Simulation summary

We ran DFT-HSE06 on H in an interstitial position adjacent to Be on the Al site in aluminum nitride (net magnetization 1 μB (q = -1), 0 μB (q = -2)) (remark: one charge is never the lowest (negative U); the pair isn't bound at some charges; such barriers missed their lab check, and real ones can be far lower) and found that its ΔE$_b$ for electron capture, q = -1 (classical, from potential energy curves along the configuration coordinate) is 0.16 eV, its E$_b$ (Marcus), electron capture, q = -1 is 0.27 eV, its classical barrier to hole trapping by the defect in charge state -2, from configuration-coordinate curves is 1.21 eV and its non-radiative hole-capture barrier by Marcus theory, starting from charge state -2 is 0.40 eV. When Sc on the Ce site in cubic ceria (net magnetization 2 μB (q = +1), 1 μB (q = 0)) is calculated with DFT-r2SCAN (remark: the same atoms are lower as another defect; the carrier changes its orbital on the way; from an extrapolated curve; such barriers missed their lab check, and real ones can be far lower), the ΔE$_b$ for electron capture, q = +1 (classical, from potential energy curves along the configuration coordinate) is 0.30 eV, the E$_b$ (Marcus), electron capture, q = +1 is 0.44 eV, the classical barrier to hole trapping by the defect in charge state 0, from configuration-coordinate curves is 0.11 eV and the non-radiative hole-capture barrier by Marcus theory, starting from charge state 0 is 0.13 eV. We ran DD-r2SCAN on Co on the B site in c-boron nitride (net magnetization 1 μB (q = +1), 2 μB (q = 0)) (remark: from an extrapolated curve; such barriers missed their lab check, and real ones can be far lower) and found that its classical barrier to hole trapping by the defect in charge state 0, from configuration-coordinate curves is 0.38 eV. When Au on Ga's site in beta-Ga2O3 (space group C2/m) (on the Ga site with 6 O neighbours at a mean 2.00 Å, net spin 0 μB at charge 0 and 1 μB at charge -1) is calculated with DFT-r2SCAN (remark: the host also self-traps holes; such barriers missed their lab check, and real ones can be far lower), the classical barrier to hole trapping by the defect in charge state -1, from configuration-coordinate curves is 0.48 eV and the non-radiative hole-capture barrier by Marcus theory, starting from charge state -1 is 0.32 eV. We ran HISS on Sb on the Si site in disilicon dinitride oxide (space group #36) (total magnetization (μB): 1 for q = -2, 0 for q = -3, metastable minimum for q = -2) (remark: one charge is never the lowest (negative U); the same atoms are lower as another defect; such barriers missed their lab check, and real ones can be far lower) and found that its ΔE$_b$ for electron capture, q = -2 (classical, from potential energy curves along the configuration coordinate) is 0.01 eV and its E$_b$ (Marcus), electron capture, q = -2 is 0.01 eV. When a missing Cd atom in cadmium telluride (net magnetization 1 μB (q = -1), 0 μB (q = -2)) is calculated with DD-r2SCAN (remark: one charge is never the lowest (negative U); such barriers missed their lab check, and real ones can be far lower), the ΔE$_b$ for electron capture, q = -1 (classical, from potential energy curves along the configuration coordinate) is 0.53 eV. We ran DFT-HSE06 on C on the O site in hexagonal lanthanum oxide (space group #164) (total magnetization (μB): 1 for q = +3, 2 for q = +2, metastable minimum for q = +2) (remark: one charge is never the lowest (negative U); a lower electronic state was found; the carrier changes its orbital on the way; from an extrapolated curve; such barriers missed their lab check, and real ones can be far lower) and found that its ΔE$_b$ for electron capture, q = +3 (classical, from potential energy curves along the configuration coordinate) is 0.00 eV. We ran HISS on Fe on the Si site in beta-silicon carbide (net magnetization 4 μB (q = 0), 5 μB (q = -1)) (remark: from an extrapolated curve; such barriers missed their lab check, and real ones can be far lower) and found that its classical barrier to hole trapping by the defect in charge state -1, from configuration-coordinate curves is 0.60 eV. We ran HISS on a missing O atom adjacent to Y on the Zr site in ordered Hf$_{0.5}$Zr$_{0.5}$O$_2$ (space group #7) (O site, 1 Hf + 2 Zr neighbours at a mean 2.11 Å, net moment 1 μB at charge +2 and 0 μB at charge +1) (remark: the host also self-traps holes; from an extrapolated curve; such barriers missed their lab check, and real ones can be far lower) and found that its classical barrier to hole trapping by the defect in charge state +1, from configuration-coordinate curves is 0.05 eV and its non-radiative hole-capture barrier by Marcus theory, starting from charge state +1 is 0.05 eV. We ran HISS on P on N's site next to interstitial F in wurtzite GaN (space group P63mc) (net spin 0 μB at charge +3 and 1 μB at charge +2, in a metastable form at charge +2) (remark: it has rearranged away from the named sites; one charge is never the lowest (negative U); from an extrapolated curve; such barriers missed their lab check, and real ones can be far lower) and found that its ΔE$_b$ for electron capture, q = +3 (classical, from potential energy curves along the configuration coordinate) is 0.00 eV, its E$_b$ (Marcus), electron capture, q = +3 is 0.00 eV and its non-radiative hole-capture barrier by Marcus theory, starting from charge state +2 is 0.53 eV. When Si on Hf's site in HfO2 (space group Pca21) (net spin 1 μB at charge -1 and 0 μB at charge -2) is calculated with HISS (remark: such barriers missed their lab check, and real ones can be far lower), the ΔE$_b$ for electron capture, q = -1 (classical, from potential energy curves along the configuration coordinate) is 0.01 eV and the E$_b$ (Marcus), electron capture, q = -1 is 0.02 eV. We ran DD-r2SCAN on Co on the Hf site in hafnium silicate (space group #141) (net magnetization 5 μB (q = 0), 4 μB (q = -1)) (remark: the carrier moves to other atoms on the way, and a lower barrier may exist; such barriers missed their lab check, and real ones can be far lower) and found that its classical barrier to hole trapping by the defect in charge state -1, from configuration-coordinate curves is 0.15 eV and its non-radiative hole-capture barrier by Marcus theory, starting from charge state -1 is 0.02 eV. When N on the O site in anatase titanium dioxide (net magnetization 1 μB (q = 0), 0 μB (q = -1)) is calculated with DD-r2SCAN (remark: one charge is never the lowest (negative U); such barriers missed their lab check, and real ones can be far lower), the ΔE$_b$ for electron capture, q = 0 (classical, from potential energy curves along the configuration coordinate) is 0.17 eV and the E$_b$ (Marcus), electron capture, q = 0 is 0.17 eV. When a lattice vacancy adjacent to a substitutional P atom in germanium (net magnetization 1 μB (q = -2), 0 μB (q = -3)) is calculated with DFT-HSE06 (remark: less sure for a partly filled level; such barriers missed their lab check, and real ones can be far lower), the ΔE$_b$ for electron capture, q = -2 (classical, from potential energy curves along the configuration coordinate) is 0.05 eV, the E$_b$ (Marcus), electron capture, q = -2 is 0.10 eV and the non-radiative hole-capture barrier by Marcus theory, starting from charge state -3 is 1.35 eV. We ran HISS on antisite Sb on the Ga sublattice in gallium antimonide (net magnetization 1 μB (q = +1), 0 μB (q = 0)) (remark: such barriers missed their lab check, and real ones can be far lower) and found that its ΔE$_b$ for electron capture, q = +1 (classical, from potential energy curves along the configuration coordinate) is 0.16 eV, its E$_b$ (Marcus), electron capture, q = +1 is 0.11 eV, its classical barrier to hole trapping by the defect in charge state 0, from configuration-coordinate curves is 2.12 eV and its non-radiative hole-capture barrier by Marcus theory, starting from charge state 0 is 2.17 eV. We ran DD-r2SCAN on a missing O atom in wurtzite beryllium oxide (net magnetization 0 μB (q = -2), 1 μB (q = -3)) (remark: a lower electronic state was found; one charge is never the lowest (negative U); one vibration describes it poorly; such barriers missed their lab check, and real ones can be far lower) and found that its ΔE$_b$ for electron capture, q = -2 (classical, from potential energy curves along the configuration coordinate) is 0.01 eV and its E$_b$ (Marcus), electron capture, q = -2 is 0.01 eV.